Crystal	Space group	System	Functional	Onset of strong absorption (10 per μm) [eV]	Reflectance at 589 nm [%]	Refractive index at 589 nm	Extinction coefficient at 589 nm	Refractive index at 193 nm	Extinction coefficient at 193 nm	observed
potassium gold silver telluride K<sub>2</sub>AuAgTe<sub>2</sub>	C2/m, No. 12	-	PBEsol	1.739	27.16	2.682	1.082	1.190	1.346	-
carbon disulphide	Cmce, No. 64	at 2 GPa	mBJ	3.530	16.63	2.377	0.000	0.981	0.070	-
BaCaAl<sub>4</sub>Se<sub>4</sub>Te<sub>4</sub>	C222, No. 21	-	GW (G0W0 from HSE06)	4.380	16.87	2.394	0.000	2.700	2.159	-
YScO3	Pnma	-1% uniaxial strain along [001]	HSE06	6.668	11.22	2.007	0.000	2.671	0.017	-
LaYAl2O6	P-3m1	-	r²SCAN	5.132	10.35	1.949	0.000	2.471	0.443	-
Ca<sub>2</sub>TiGeO<sub>6</sub>	I4/m, No. 87	-	PBEsol	3.558	16.85	2.393	0.000	2.235	0.717	-
beta-GaSe	P63/mmc	+1% uniaxial strain along [0001], other dimensions held	TASK	3.876	19.60	2.589	0.000	1.834	1.854	unstrained GaSe (phase not stated): refractive index 3 (at 514 nm, coarsely rounded value)
Cu2C2N2SeS	P3m1	-	HLE16	3.888	12.43	2.089	0.000	1.890	0.623	-
lithium bismuth oxide LiBiO<sub>2</sub>	P4/nmm, No. 129	-	HSE06+D3	1.856	16.50	2.176	0.580	1.992	1.174	-
Fr<sub>2</sub>TeCl<sub>6</sub>	Fm-3m, No. 225	-	LAK	3.190	13.24	2.144	0.000	0.361	0.909	-
lead zinc sulfide Pb<sub>3</sub>ZnS<sub>4</sub>	P-43m, No. 215	-	r²SCAN	2.009	29.18	3.237	0.575	1.218	1.786	-
pseudobrookite-type Ga<sub>2</sub>TiO<sub>5</sub>	-	-	HSE06	5.109	11.53	2.028	0.000	2.086	0.791	-
Hf4Pt4TlInSb2	I-4	-	r²SCAN	1.847	48.05	5.306	1.047	2.128	2.588	-
cadmium titanium oxide	Pnma, No. 62	-	PBEsol	2.570	26.73	3.141	0.000	1.999	1.201	-
lanthanum yttrium tantalum oxide LaYTa<sub>2</sub>O<sub>8</sub>	P2, No. 3	-	r²SCAN	5.026	13.72	2.176	0.000	2.507	1.035	-
double perovskite strontium aluminum tantalate	-	-2% uniaxial strain along [110]	PBEsol	4.437	13.78	2.180	0.000	1.986	0.563	-